DFT results

Q: What does hybrid DFT (HSE06) give for a vacancy on the Si sublattice near the nitrided SiO₂/4H-SiC interface on the polar faces (0.6 Å into the 4H-SiC from interface 1, the Si face, (0001), of 4H-SiC against nitrided SiO2, at a site bonded to 3 C + 1 N) (remark: one site in one model; the defect moves or rebonds away from this site; this method missed its lab check; includes rebonding)?
A: The E_vert(+1 → 0) − EV in 4H-SiC is 2.55 eV, the E_relax after vertical transition (+1 → 0) is 0.72 eV, the E_vert(0 → +1) − EV in 4H-SiC is 1.20 eV, the E_relax after vertical transition (0 → +1) is 0.63 eV and the total mass-weighted displacement, +1/0 is 12.4 amu^½ Å.

Q: What does DFT (r2SCAN) give for a Ga atom (bonded to 4 O; 2.56 Å from the defect) at interstitial H (charge -1; as a hydroxyl; nearest metals Ga at 2.4 Å, Ga at 2.6 Å, Ga at 2.6 Å, Zn at 2.7 Å and Zn at 2.8 Å) in amorphous phase of In-Ga-Zn-O with 1:1:4 cation stoichiometry (remark: not checked against measurements; a learned potential made the glass; it may ionize in a larger cell; metals trap two of the electrons, and in HSE06 such forms are almost never as stable as charge +1; includes a lasting rearrangement of the glass; without the cell's charged background, about 0.2 eV higher per unit of positive charge; with the core hole its sign may differ)?
A: The initial-state Ga 1s core-level binding energy shift relative to the Ga average in the defect-free film is -0.04 eV and the initial-state Ga 1s core-level binding energy shift relative to the same atom in the defect-free structure is -0.09 eV.